First-principles data

Crystal, Space group, System, Method, Remark, Spin density integrated over the atom's Voronoi cell [electrons]
anatase TiO2, I41/amd, "N on O's site next to N on O's site, charge +1, spin 1/2, about Cs symmetry, nucleus: Ti with 5 O at 1.93 to 2.01 Å and 1 N at 2.05 Å, 2.05 Å from the atom with the most spin", PBEsol on HSE06 geometries, this charge is never the stable one, 0.147
wurtzite GaN, P63mc, "interstitial Mo, charge +3, spin 3/2, about Cs symmetry, nucleus: Mo with 6 N at 2.04 to 2.45 Å and 5 Ga at 2.44 to 2.69 Å, part of the defect and with the most spin", PBEsol on HSE06 geometries, -, 1.916
monoclinic ZrO2, -, "Ta substitutional on Zr next to a Cl substitutional on O, charge 0, spin 1, on the O site with 3 Zr at a mean 2.09 Å, about C1 symmetry, nucleus: Cl with 1 Ta at 2.36 Å, 2 Zr at 2.44 to 2.61 Å and 3 O at 2.65 to 2.71 Å, part of the defect, 2.36 Å from the atom with the most spin", DD-PBE0 on HSE06 geometries, -, 0.057
α-Al2O3, R-3c, "C on Al's site next to Hf on Al's site, charge +1, spin 1/2, about C3 symmetry, nucleus: Hf with 6 O at 1.99 to 2.08 Å, part of the defect, 3.09 Å from the atom with the most spin", PBEsol on HSE06 geometries, this charge is never the stable one, 0.008
bixbyite In2O3, -, "Tc substitutional on In, charge +3, spin 1/2, on the In site with 6 O at a mean 2.19 Å, about C2 symmetry, nucleus: In with 5 O at 2.08 to 2.20 Å, 3.48 Å from the atom with the most spin, mean of 2 alike", PBEsol on HSE06 geometries, -, 0.001
4H-SiC, P63mc, "Be on Si's site next to S on C's site, 4H polytype, charge +1, spin 1/2, on the hexagonal site of Si and the quasi-cubic site of C, about C1 symmetry, nucleus: Si with 4 C at 1.87 to 1.89 Å, 1.87 Å from the atom with the most spin, the higher in isotropic coupling's size of 2 such", PBEsol on HSE06 geometries, -, 0.006
monoclinic HfO2, -, "Ta substitutional on Hf next to a Ca substitutional on Hf, charge -2, spin 1/2, about C1 symmetry, nucleus: O with 1 Ta at 2.04 Å and 2 Hf at 2.06 to 2.12 Å, 2.04 Å from the atom with the most spin", r2SCAN on HSE06 geometries, -, 0.037
zircon (ZrSiO4), -, "vacant Si site next to a P substitutional on Si, charge 0, spin 1/2, about Cs symmetry, nucleus: P with 4 O at 1.53 to 1.55 Å, part of the defect, 3.4 Å from the atom with the most spin", HSE06 hybrid DFT, -, 0.000